compound	symmetry	case	theory	calculated band gap [eV]
Hf2NbSe2Te4	P3m1	ε_biax = +1.5% in the (0001) plane	HSE06+D3(BJ)	0.00
NiInGaTe4	I-4	-	HSE06	0.00